Fe5Ga (110) (C2/m, No. 12), 10.4-Å-thick slab / DFT-r2SCAN / surface energy per unit area: 2.48 J/m^2
Mg2PN3 (Cmc2_1, No. 36), antimony substituting for magnesium, substitution level 1/16 / DFT-PBEsol / net magnetic moment of the simulation cell (spin only): 1 μ_B / maximum local spin moment: 0.180 μ_B
Ba2Ca4AlPb (P-1, No. 2) / DFT-PBEsol / cell volume per atom: 38.5 Å³ per atom
BaMgAsH (100) (P4/nmm, No. 129), 11.0-Å-thick slab / PET-OMat-S (machine-learned potential) / surface energy per unit area: 0.68 J/m^2
Mg3La3Ir2Au (10-10) (P-62m, No. 189), 19.6-Å-thick slab / DFT-PBEsol / computed energy band gap: 0.00 eV
TlCu2InCl6 (R-3, No. 148), titanium substituting for indium, substitution level 1/4 / PET-OMat-S (machine-learned potential) / substitution energy E_sub: -1.76 eV
Mg2In7 (10-10) (P-31m, No. 162), 10.3-Å-thick slab / DFT-HSE06 / vacuum work function: 3.64 eV
V2MoMn (F-43m) / DFT-HSE06 / density of states within about 0.2 eV of the Fermi energy: 0.554 states/eV per atom / mean carrier speed at the Fermi energy: 5.375 10⁵ m/s
Ca2N2S (010) (C2/c, No. 15), 7.7-Å-thick slab / DFT-PBEsol / density of states within about 0.2 eV of the Fermi energy: 0.465 states/eV per atom
Al4TeS5 (Imm2, No. 44) / PET-OMat-S (machine-learned potential) / isotropic aggregate VS: 2.778 km s⁻¹ / ΘD (elastic): 311.3 K
Zr4Co3NiSi4 (Pm) / PET-OMat-S (machine-learned potential) / bulk modulus B0: 157 GPa
BaMgIn3Ga (P3m1, No. 156) / SOGGA11 / ΔHf: -0.34 eV per atom